Q: What does r2SCAN give for RhFeSrP2 (#119)?
A: The magnetic moment is 0.0 μB/atom.